Calculated properties

wurtzite AlSb (P63mc) was studied in DFT (r2SCAN), where its energy relative to the zinc blende structure equals 7.43 meV/atom. Within DFT (LDA), B1 BeSe (remark: doubtful: it includes the strain energy of another functional's geometry) is found to have an energy relative to the zinc blende structure of 494.5 meV/atom. Within LDA (VWN), wurtzite ZnSe (remark: doubtful: it includes the strain energy of another functional's geometry) is found to have an energy relative to the zinc blende structure of 5.11 meV/atom. Within GFN1-xTB (tight binding), wurtzite BeTe is found to have an energy relative to the zinc blende structure of 5.81 meV/atom. tetragonal CuI (P4/nmm) was studied in r²SCAN+D3(BJ) (remark: doubtful: it includes the strain energy of another functional's geometry), where its energy relative to the zinc blende structure equals 6.97 meV/atom. rock salt HgO was studied in revPBE, where its energy relative to the zinc blende structure equals -38.89 meV/atom. Within RPBE, cubic MgTe (Fm-3m) (relaxed from the rocksalt structure) (remark: doubtful: it includes the strain energy of another functional's geometry) is found to have an energy relative to the zinc blende structure of 76.26 meV/atom. Within DFT (PBEsol), rock salt CdTe (remark: doubtful: it includes the strain energy of another functional's geometry) is found to have an energy relative to the zinc blende structure of 124.8 meV/atom. Within DFT (PBE), wurtzite InSb is found to have an energy relative to the zinc blende structure of 9.36 meV/atom. hexagonal ZnO (P63/mmc) was studied in DFT (LDA), where its energy relative to the zinc blende structure equals 286.9 meV/atom. Within PET-OMat-S (machine-learned potential), wurtzite MgSe (P63mc) is found to have an energy relative to the zinc blende structure of -4.09 meV/atom. Within DFT (r2SCAN), BP (P63/mmc) (remark: doubtful: it includes the strain energy of another functional's geometry) is found to have an energy relative to the zinc blende structure of 1339 meV/atom. WZ GaAs was studied in CHGNet 0.3.0 (machine-learned potential), where its energy relative to the zinc blende structure equals 0.72 meV/atom. Within PBE+D3(BJ), wurtzite InAs (P63mc) (remark: doubtful: it includes the strain energy of another functional's geometry) is found to have an energy relative to the zinc blende structure of 9.62 meV/atom. hexagonal AlN (P-6m2) was studied in DFT (PBEsol), where its energy relative to the zinc blende structure equals 736.1 meV/atom. Within PBE+D3(BJ), hexagonal CdS (P-6m2) is found to have an energy relative to the zinc blende structure of 260.7 meV/atom.